InBiS2 (space group P2/c), same cell size and shape as AlBiS2
functional: r²SCAN
mean distance to the closest neighbouring atom: 2.536 Å
average distance from the In site to its 6 nearest neighbors: 2.510 Å